At the r2SCAN level, F2La2O7Ta2 (space group C2/m) (at 300 kelvin) shows a median mean free path Λ of thermal energy carriers of 24 nm, a median heat-carrier speed of 2.6 km/s and a median relaxation time τ of the heat carriers of 7.2 ps.